Simulation summary

- CdZn2S3 in P3m1, -1.2% uniaxial strain along [1-100]: HSE06@PBE calculated minimum direct energy gap 2.407 eV
- Ba2 O6 Sn1 Ti1 in P4/mmm, uniaxially strained by +2.4% along [001]: HSEsol (remark: doubtful: the step to a band edge, which was taken from another method's bands, may not hold here) calculated minimum direct energy gap 4.202 eV
- Ge2 O5 Sc2 in P3̄m1: vdW-DF-cx calculated minimum direct energy gap 1.060 eV
- lithium chloride in P6₃mc: hybrid DFT (HSE06) calculated minimum direct energy gap 7.126 eV; vs expt.: LiCl (Fm-3m): band gap = 9.5 eV (approximate, exciton absorption not clearly separated, optical absorption)